- Ca$_{5}$TaN$_{5}$ (Pbcm, #57), calculated at 600 K: DFT-r2SCAN κ$_{L}$ ∥ a (within one 100 nm grain) 1.9 W m-1 K-1, lattice thermal conductivity along the b axis within a single 100 nm grain 1.8 W m-1 K-1, grain-interior phonon thermal conductivity parallel to c at 100 nm grain size 2.4 W m-1 K-1
- SrMn(BO3)2 (R-3), at 600 K: r2SCAN+U κ$_{L}$ ∥ a (within one 100 nm grain) 4.4 W m-1 K-1, lattice thermal conductivity along the b axis within a single 100 nm grain 4.4 W m-1 K-1, grain-interior phonon thermal conductivity parallel to c at 100 nm grain size 2.0 W m-1 K-1
- SrGe$_{2}$P$_{2}$ (P4$_{2}$mc, #105), calculated at 600 K: DFT-r2SCAN κ$_{L}$ ∥ a (within one 100 nm grain) 0.72 W m-1 K-1, lattice thermal conductivity along the b axis within a single 100 nm grain 0.72 W m-1 K-1, grain-interior phonon thermal conductivity parallel to c at 100 nm grain size 0.65 W m-1 K-1
- neodymium orthoferrite (NdFeO$_{3}$), calculated at 600 K: r2SCAN+U κ$_{L}$ ∥ a (within one 100 nm grain) 2.2 W m-1 K-1, lattice thermal conductivity along the b axis within a single 100 nm grain 2.7 W m-1 K-1, grain-interior phonon thermal conductivity parallel to c at 100 nm grain size 2.5 W m-1 K-1
- MgCdTeSe (R3m), at 300 K: r2SCAN+rVV10 κ$_{L}$ ∥ a (within one 100 nm grain) 4.3 W m-1 K-1, lattice thermal conductivity along the b axis within a single 100 nm grain 4.3 W m-1 K-1, grain-interior phonon thermal conductivity parallel to c at 100 nm grain size 2.3 W m-1 K-1
- K$_{2}$NiAs$_{2}$ (Cmcm, #63), calculated at 300 K: r2SCAN+rVV10 κ$_{L}$ ∥ a (within one 100 nm grain) 0.74 W m-1 K-1, lattice thermal conductivity along the b axis within a single 100 nm grain 0.69 W m-1 K-1, grain-interior phonon thermal conductivity parallel to c at 100 nm grain size 1.3 W m-1 K-1
- NbS2F2 (P-1), at 600 K: r2SCAN+rVV10 κ$_{L}$ ∥ a (within one 100 nm grain) 4.7 W m-1 K-1, lattice thermal conductivity along the b axis within a single 100 nm grain 7.0 W m-1 K-1, grain-interior phonon thermal conductivity parallel to c at 100 nm grain size 1.8 W m-1 K-1
- CaAgTaS$_{4}$ (Cmcm, #63), calculated at 300 K: r2SCAN+rVV10 κ$_{L}$ ∥ a (within one 100 nm grain) 0.67 W m-1 K-1, lattice thermal conductivity along the b axis within a single 100 nm grain 0.65 W m-1 K-1, grain-interior phonon thermal conductivity parallel to c at 100 nm grain size 1.2 W m-1 K-1
- BaCaSn (P4/nmm, #129), calculated at 600 K: DFT-r2SCAN κ$_{L}$ ∥ a (within one 100 nm grain) 0.93 W m-1 K-1, lattice thermal conductivity along the b axis within a single 100 nm grain 0.93 W m-1 K-1, grain-interior phonon thermal conductivity parallel to c at 100 nm grain size 0.69 W m-1 K-1
- La$_{3}$SbO$_{3}$ (C2/m, #12), calculated at 600 K: DFT-r2SCAN κ$_{L}$ ∥ a (within one 100 nm grain) 0.95 W m-1 K-1, lattice thermal conductivity along the b axis within a single 100 nm grain 1.7 W m-1 K-1, grain-interior phonon thermal conductivity parallel to c at 100 nm grain size 0.89 W m-1 K-1
- Sr$_{3}$PtO$_{6}$ (R$\bar{3}$, #148), calculated at 300 K: DFT-r2SCAN κ$_{L}$ ∥ a (within one 100 nm grain) 3.2 W m-1 K-1, lattice thermal conductivity along the b axis within a single 100 nm grain 3.2 W m-1 K-1, grain-interior phonon thermal conductivity parallel to c at 100 nm grain size 2.5 W m-1 K-1
- Sr$_{5}$P$_{8}$ (C2/m, #12), calculated at 600 K: r2SCAN+rVV10 κ$_{L}$ ∥ a (within one 100 nm grain) 1.2 W m-1 K-1, lattice thermal conductivity along the b axis within a single 100 nm grain 1.1 W m-1 K-1, grain-interior phonon thermal conductivity parallel to c at 100 nm grain size 1.2 W m-1 K-1